We ran PET-OMAD-S (machine-learned potential) on Cu2TlSe2(101) surface (I4/mmm) (11.0 Å thick) and found that its E_surf is 0.37 J/m2.
We ran HSE06@PBE on a freestanding sheet of 1T-hafnium disulfide (P-3m1) (5 ML) and found that its EA is 4.86 eV.
When Mo at the Ti position (site 2 of 4) in Ti6CN5 (P2/m) (1 of 12 replaced) is calculated with GGA-PBE, the cell length a is 4.264 Å, the lattice parameter b is 4.264 Å, the unit cell dimension c is 6.752 Å, the mean dopant-site bond length (CN = 6) is 2.177 Å and the change in cell volume per atom is 0.407 %.
We ran GGA-PBE on a neutral Hg vacancy defect (site 5 of 6) in Hg6S3Se2Te (P3m1) (36-atom supercell, referenced to the pure elements) and found that its E_f is 2.06 eV.
When neutral antisite Co on the Fe sublattice in CoFe (P2_1/m) (supercell of 32 atoms) is calculated with r²SCAN, the average outward movement of the atoms coordinating the defect site is -0.007 Å and the max. displacement of host atoms is 0.023 Å.
We ran rev-vdW-DF2 on Zn at the Cd position in cadmium chloride (C2/m) (1 of 12 replaced) and found that its substitutional energy is 0.06 eV.
We ran GGA-PBE on distorted antiperovskite Ca3NAs(001) surface (13.3 Å thick) and found that its EA is 0.33 eV.
When Ga2AlP3(11-20) surface (P3m1) (7.7 Å thick) is calculated with GGA-PBEsol, the nearest-neighbor distance averaged over all atoms is 2.332 Å, the distance between the top and bottom atomic planes of the slab is 6.239 Å and the smallest interatomic separation is 2.318 Å.